Computed values

We ran RPBE on rescaled r2SCAN geometries on a neutral Nb vacancy in NbB2 (space group P6/mmm) (removed Nb referred to the pure element) (remark: not checked against measurements; the real crystal is probably full of vacancies, unlike this ideal one) and found that its energy of formation is 1.35 eV.
We ran PBEsol on rescaled r2SCAN geometries on neutral v$_{\mathrm{Ta}}$ in N$_6$Ta$_5$ (space group P6$_3$/mcm) (minimum over inequivalent Ta sites, μ_Ta from pure Ta) (remark: not checked against measurements; the real crystal is probably full of vacancies, unlike this ideal one) and found that its energy of formation is 0.86 eV.